Computed values

At the PBEsol level, tetragonal AgNiP (space group I4/mmm, No. 139) shows a lowest optical phonon at the zone centre (negative if imaginary) of 64.83 cm⁻¹.
According to r2SCAN, tetragonal SiGe9 (space group I-4m2, No. 119) (under uniaxial strain of +1.6% in the [110] direction, other dimensions fixed) has a lowest optical phonon at the zone centre (negative if imaginary) of 66.40 cm⁻¹.
At the PET-OMat-S+D3(BJ) (machine-learned potential) level, triclinic Bi2Cl2I3Br (space group P1, No. 1) shows a lowest optical phonon at the zone centre (negative if imaginary) of 30.47 cm⁻¹.
At the r2SCAN+D3(BJ) level, monoclinic Y2H2SeS3 (space group Pm, No. 6) (uniaxially strained by -1.5% along [010]) shows a lowest optical phonon at the zone centre (negative if imaginary) of 62.54 cm⁻¹.
According to MACE-MPA-0 (machine-learned potential), Hf4Mo (space group I4/m) has a lowest optical phonon at the zone centre (negative if imaginary) of 51.24 cm⁻¹.
At the PET-OMat-S (machine-learned potential) level, tetragonal CsRbLi2Se2 (space group P4mm, No. 99) shows a lowest optical phonon at the zone centre (negative if imaginary) of 59.18 cm⁻¹.
At the r2SCAN level, In4GaP4Sb (space group Imm2) (at 4.5 GPa) shows a lowest optical phonon at the zone centre (negative if imaginary) of 29.98 cm⁻¹.
At the r2SCAN level, tetragonal Li2HgBr4 (space group P-42m, No. 111) shows a lowest optical phonon at the zone centre (negative if imaginary) of 35.11 cm⁻¹, a mean electronic relative permittivity of 3.337, a long-wavelength refractive index (mean over directions) of 1.827 and a birefringence (extraordinary less ordinary index) of 0.014.
According to r2SCAN, Sr4PbSe5 (space group I4/m) has a lowest optical phonon at the zone centre (negative if imaginary) of 18.21 cm⁻¹, a mean electronic relative permittivity of 5.946, a long-wavelength refractive index (mean over directions) of 2.438 and a birefringence (extraordinary less ordinary index) of 0.207.
According to HSE06, BAl4Sb5 (space group Cm) has a lowest optical phonon at the zone centre (negative if imaginary) of 61.97 cm⁻¹.
According to SevenNet-0 (machine-learned potential), chalcopyrite ZnGeP2 ((110) biaxial strain, ε = +1%) has a lowest optical phonon at the zone centre (negative if imaginary) of 88.95 cm⁻¹.
At the PET-OMAD-S (machine-learned potential) level, monoclinic Zn2Y2Cu2As3P (space group Cm, No. 8) shows a lowest optical phonon at the zone centre (negative if imaginary) of 56.49 cm⁻¹.
According to rev-vdW-DF2, trigonal SiP (space group P-3m1, No. 164) ((0001) biaxial strain, ε = -1%) has a lowest optical phonon at the zone centre (negative if imaginary) of 106.6 cm⁻¹, a mean lattice thermal conductivity at 300 K of 60.91 W/(m K), a lattice thermal conductivity across the c axis at 300 K of 89.28 W/(m K), a lattice thermal conductivity along the c axis at 300 K of 4.168 W/(m K) and a mean lattice thermal conductivity at 300 K with a single isotope of each element of 62.40 W/(m K).
At the PET-MAD-S 1.6 (machine-learned potential) level, orthorhombic Cd3Hg2S4Te (space group Imm2, No. 44) (external pressure of 4 GPa) shows a lowest optical phonon at the zone centre (negative if imaginary) of 16.14 cm⁻¹.
In the lab, Si0.75Ge0.25 (alloy, amorphous) shows a thermal conductivity of 0.76 W/(m K) (film, differential 3-omega) and a thermal conductivity of 0.76 W/(m K) (298 K, cross-plane, sputtered film). According to PBEsol, hexagonal GeSi3 (space group P-6m2, No. 187) has a lowest optical phonon at the zone centre (negative if imaginary) of 66.01 cm⁻¹, a mean lattice thermal conductivity at 300 K of 60.45 W/(m K), a lattice thermal conductivity across the c axis at 300 K of 70.45 W/(m K), a lattice thermal conductivity along the c axis at 300 K of 40.43 W/(m K) and a mean lattice thermal conductivity at 300 K with a single isotope of each element of 67.81 W/(m K).
At the r2SCAN level, tetragonal YAgTe2 (space group P-42_1m, No. 113) shows a lowest optical phonon at the zone centre (negative if imaginary) of 39.60 cm⁻¹, a mean lattice thermal conductivity at 300 K of 1.021 W/(m K), a lattice thermal conductivity across the c axis at 300 K of 1.018 W/(m K), a lattice thermal conductivity along the c axis at 300 K of 1.029 W/(m K) and a mean lattice thermal conductivity at 300 K with a single isotope of each element of 1.023 W/(m K).